Calculated properties

Calculations on VCr3B3C (Amm2, no. 38) with PET-OMat-S (machine-learned potential) yield a lowest optical phonon frequency at Γ (imaginary shown as negative) of 215.9 cm⁻¹.
Calculations on InAlAsBi (R3m, no. 160) with r²SCAN+D3(BJ) yield a lowest optical phonon frequency at Γ (imaginary shown as negative) of 39.45 cm⁻¹.
With MACE-MPA-0 (machine-learned potential), we obtain for In4GaP3As2 (R3m, no. 160) a lowest optical phonon frequency at Γ (imaginary shown as negative) of 34.28 cm⁻¹.
Calculations on MoNi (P4/nmm, no. 129) with DFT-PBE yield a lowest optical phonon frequency at Γ (imaginary shown as negative) of -27.52 cm⁻¹.
With DFT-PBE, we obtain for AuCuSnBi (P3m1, no. 156) a lowest optical phonon frequency at Γ (imaginary shown as negative) of 67.35 cm⁻¹.
Calculations on ordered In0.8Al0.2Sb (Cm, no. 8) with DFT-PBEsol yield a lowest optical phonon frequency at Γ (imaginary shown as negative) of 36.45 cm⁻¹.
With DFT-PBE, we obtain for HfTiSbP (P63mc, no. 186) a lowest optical phonon frequency at Γ (imaginary shown as negative) of 78.18 cm⁻¹.
With PET-OMat-S (machine-learned potential), we obtain for TiCrC2 (R-3m) a lowest optical phonon frequency at Γ (imaginary shown as negative) of 139.5 cm⁻¹.
Calculations on BeCd2SSe2 (Imm2, no. 44) with DFT-PBE yield a lowest optical phonon frequency at Γ (imaginary shown as negative) of 44.42 cm⁻¹.
With SevenNet-l3i5+D3(BJ) (machine-learned potential), we obtain for ordered Mg0.5Cd0.5Cl2 (C2/m, no. 12) a lowest optical phonon frequency at Γ (imaginary shown as negative) of 68.33 cm⁻¹.
With PET-MAD-S 1.6+D3(BJ) (machine-learned potential), we obtain for InSbSeTe2 (R3m, no. 160) a lowest optical phonon frequency at Γ (imaginary shown as negative) of 37.16 cm⁻¹.
With PET-OMat-S (machine-learned potential), we obtain for Ca2Y2CAs2 (P-6m2, no. 187) a lowest optical phonon frequency at Γ (imaginary shown as negative) of 74.57 cm⁻¹.